First-principles data

Compound  Space group  System  Functional  Remark  Result
RbPb2AsBr2  P-6m2  -  r2SCAN+rVV10  -  harmonic mean of the directional hole effective masses 0.441 m₀; shear modulus (VRH average) 13.81 GPa; polycrystalline Young's modulus (Hill) 36.18 GPa; stiffness matrix element C11 42.25 GPa; stiffness matrix element C12 25.38 GPa
Zr3CN  R3c  -  PET-OMat-S (machine-learned potential)  -  shear modulus (VRH average) 95.32 GPa; polycrystalline Young's modulus (Hill) 242.2 GPa; stiffness matrix element C11 299.9 GPa; stiffness matrix element C12 115.5 GPa; stiffness matrix element C13 107.8 GPa; stiffness matrix element C33 320.9 GPa
cubic gallium nitride  -  (110) face, slab thickness = 9.5 Å  PBEsol  -  γ_surf 1.94 J m⁻²
potassium magnesium antimonide (KMgSb)  P4/nmm  (100) face, slab thickness = 4.8 Å  vdW-DF-cx  doubtful: it includes the strain energy of another functional's geometry  γ_surf 0.54 J m⁻²